Computed values

α-cristobalite SiO2(101) with a single-silanol density of 4.9 nm⁻², reaction Zr-O-H* + TiCl4 → Zr-O-TiCl3* + HCl (next cycle's ligand exchange; following O-H* + ZrCl4 → O-ZrCl3* + HCl and then O-ZrCl3* + H2O → O-ZrCl2(OH)* + HCl and then O-ZrCl2(OH)* + H2O → O-ZrCl(OH)2* + HCl and then O-ZrCl(OH)2* + H2O → O-Zr(OH)3* + HCl; the grafted Zr is bonded to one O and one OH of the surface), cell area 1.63 nm² / transition-state theory on RPBE//r²SCAN+rVV10 (remark: r2SCAN+rVV10 missed its lab check on barriers; other bonds change too) / log10 of the reaction rate per free site (s⁻¹) from the gas phase at 1 Torr and 300 °C -5.5 / log10 of the reaction rate per free site (s⁻¹) from the gas phase at 1 Torr and 400 °C -4.5 / decadic logarithm of the unimolecular rate constant (s⁻¹) for reaction of the adsorbed complex at 100 °C -0.7 / decadic logarithm of the unimolecular rate constant (s⁻¹) for reaction of the adsorbed complex at 200 °C 2.1 / decadic logarithm of the unimolecular rate constant (s⁻¹) for reaction of the adsorbed complex at 300 °C 3.9 / decadic logarithm of the unimolecular rate constant (s⁻¹) for reaction of the adsorbed complex at 400 °C 5.2